DFT results

Task: estimate the r2SCAN+rVV10 shifted to the HSE06 gap result for Cs2Li2P2Se6 (C2/m).
Answer: n (λ = 589 nm, E nearly ⊥ ab) 2.16, RI at 589 nm (vibration direction 10° from a) 2.28 and index of refraction along b at a wavelength of 589 nm 2.39

Task: estimate the r2SCAN+rVV10 shifted to the HSE06 gap result for CuP₄S₃Br (P1̄).
Answer: RI at 589 nm (vibration direction 25° from a) 2.47, refractive index at 589 nm in a direction 60° from the b axis 2.50 and refractive index at 589 nm in a direction 38° from the b axis 2.73

Task: estimate the r2SCAN shifted to the HSE06 gap with spin–orbit coupling result for AgBiOSe (P4/nmm).
Answer: refractive index at 589 nm (E ⊥ c) 4.04 and RI at 589 nm (along c) 4.28

Task: estimate the r2SCAN shifted to the HSE06 gap result for BaLa2In2S7 (Pbam).
Answer: RI at 589 nm (along a) 2.67, index of refraction along b at a wavelength of 589 nm 2.69 and RI at 589 nm (along c) 2.67

Task: estimate the r2SCAN shifted to the HSE06 gap result for Ba₃Pb₂MgO₆ (P3̄m1).
Answer: refractive index at 589 nm (E ⊥ c) 2.27 and RI at 589 nm (along c) 2.25

Q: What does r2SCAN shifted to the HSE06 gap give for BaNiPuS₄ (P1̄)?
A: The RI at 589 nm (vibration direction 28° from a) is 1.55, the refractive index at 589 nm in a direction 32° from the b axis is 2.15 and the n(589 nm, E ⊥ ab) is 2.71.

Task: estimate the r2SCAN shifted to the HSE06 gap with spin–orbit coupling result for Li₂CaPbBr₆ (R3).
Answer: refractive index at 589 nm (E ⊥ c) 2.07 and RI at 589 nm (along c) 2.02

Q: What does r2SCAN+U+rVV10 shifted to the HSE06 gap give for Tl₂VCl₅F (I4mm)?
A: The refractive index at 589 nm (E ⊥ c) is 2.21 and the RI at 589 nm (along c) is 2.31.

Task: estimate the r2SCAN shifted to the HSE06 gap result for Ca₂CeZrN₄ (P2/m).
Answer: n (λ = 589 nm, E nearly ⊥ ab) 3.11, index of refraction along b at a wavelength of 589 nm 3.41 and RI at 589 nm (vibration direction 3° from a) 3.58

Task: estimate the r2SCAN+rVV10 shifted to the HSE06 gap result for C₄H₁₄CaN₂O₇ (P1̄).
Answer: principal refractive index at 589 nm (axis inclined 48° to c) 1.49, RI at 589 nm (vibration direction 27° from a) 1.57 and refractive index at 589 nm in a direction 46° from the b axis 1.59

Q: What does r2SCAN+rVV10 shifted to the HSE06 gap give for C₁₄H₁₄Cl₂CuN₂O (P2₁)?
A: The index of refraction along b at a wavelength of 589 nm is 1.64, the refractive index along a* (λ = 589 nm) is 1.88 and the RI at 589 nm (along c) is 1.97.

Task: estimate the r2SCAN shifted to the HSE06 gap result for manganese thiogallate (I4̄2m).
Answer: refractive index at 589 nm (E ⊥ c) 2.39 and RI at 589 nm (along c) 2.45

Q: What does r2SCAN+rVV10 shifted to the HSE06 gap give for Cs₂PbZn₂S₄ (C2/m)?
A: The principal refractive index at 589 nm (axis inclined 31° to c) is 2.39, the index of refraction along b at a wavelength of 589 nm is 2.47 and the RI at 589 nm (vibration direction 11° from a) is 2.52.

Q: What does r2SCAN+rVV10 shifted to the HSE06 gap give for Cs₃Tb₃NpS₈ (R3̄m)?
A: The refractive index at 589 nm (E ⊥ c) is 2.16 and the RI at 589 nm (along c) is 2.05.

Q: What does r2SCAN shifted to the HSE06 gap give for Rb₂Nd(NO₃)₅·4H₂O (Cc)?
A: The n (λ = 589 nm, E nearly ⊥ ab) is 1.56, the index of refraction along b at a wavelength of 589 nm is 1.58 and the RI at 589 nm (vibration direction 7° from a) is 1.61.

Q: What does r2SCAN+U shifted to the HSE06 gap give for CaMnTeO₆ (P3̄1c)?
A: The refractive index at 589 nm (E ⊥ c) is 2.12 and the RI at 589 nm (along c) is 1.95.